DFT (r2SCAN) run on NiV2S4 (space group C2/m, #12) finished: maximum on-site magnetic moment = 1.57 μB, saturation magnetic polarisation Js = 0.21 T, absolute DOS spin polarization at EF = 100 %, energy gain of the FM state over the most stable alternative spin configuration = -61 meV per magnetic atom
DFT (r2SCAN) run on copper(II) molybdate-III finished: maximum on-site magnetic moment = 0.65 μB, saturation magnetic polarisation Js = 0.00 T, energy gain of the FM state over the most stable alternative spin configuration = -22 meV per magnetic atom
DFT (r2SCAN) run on ZnGa7Te8 (space group R3m, #160) finished: maximum on-site magnetic moment = 0.16 μB, saturation magnetic polarisation Js = 0.00 T, absolute DOS spin polarization at EF = 0.0 %, energy gain of the FM state over the most stable alternative spin configuration = -19 meV per magnetic atom
DFT (r2SCAN) run on CaFe2Si2 (space group I4/mmm, #139) finished: maximum on-site magnetic moment = 2.35 μB, saturation magnetic polarisation Js = 0.00 T, absolute DOS spin polarization at EF = 0.0 %, energy gain of the FM state over the most stable alternative spin configuration = -7 meV per magnetic atom
DFT (r2SCAN) run on TaMoO2(PO4)2 (space group P4/n) (remark: the magnetic order is undecided) finished: maximum on-site magnetic moment = 0.42 μB, saturation magnetic polarisation Js = 0.07 T, energy gain of the FM state over the most stable alternative spin configuration = 0.0 meV per magnetic atom
DFT (r2SCAN) run on Ru2VSi (space group Fm-3m, #225) (remark: the magnetic order is undecided) finished: maximum on-site magnetic moment = 0.94 μB, saturation magnetic polarisation Js = 0.00 T, absolute DOS spin polarization at EF = 0.0 %, energy gain of the FM state over the most stable alternative spin configuration = -3 meV per magnetic atom
r2SCAN+rVV10 run on Zr3Tl2P2 (space group P-3m1, #164) finished: maximum on-site magnetic moment = 0.15 μB, saturation magnetic polarisation Js = 0.07 T, absolute DOS spin polarization at EF = 13 %, energy gain of the FM state over the most stable alternative spin configuration = 4 meV per magnetic atom
DFT (r2SCAN) run on LaMgSi (space group P6_3/mmc, #194) finished: maximum on-site magnetic moment = 0.22 μB, saturation magnetic polarisation Js = 0.10 T, absolute DOS spin polarization at EF = 1 %, energy gain of the FM state over the most stable alternative spin configuration = 9 meV per magnetic atom
DFT (r2SCAN) run on Pr2ThCo4I (space group P-6m2, #187) (remark: 4f moments left out) finished: maximum on-site magnetic moment = 1.70 μB, saturation magnetic polarisation Js = 0.00 T, absolute DOS spin polarization at EF = 0.0 %, energy gain of the FM state over the most stable alternative spin configuration = -9 meV per magnetic atom
DFT (r2SCAN) run on Fe2TiSb (space group Fm-3m) finished: maximum on-site magnetic moment = 1.72 μB, saturation magnetic polarisation Js = 0.00 T, absolute DOS spin polarization at EF = 0.0 %
DFT (r2SCAN) run on UPt4Au (space group F-43m, #216) finished: maximum on-site magnetic moment = 1.98 μB, saturation magnetic polarisation Js = 0.00 T, absolute DOS spin polarization at EF = 0.0 %, energy gain of the FM state over the most stable alternative spin configuration = -8 meV per magnetic atom
DFT (r2SCAN) run on Y2Ru2I (space group P-6m2, #187) (remark: the magnetic order is undecided) finished: maximum on-site magnetic moment = 0.52 μB, saturation magnetic polarisation Js = 0.10 T, absolute DOS spin polarization at EF = 14 %, energy gain of the FM state over the most stable alternative spin configuration = 1.1 meV per magnetic atom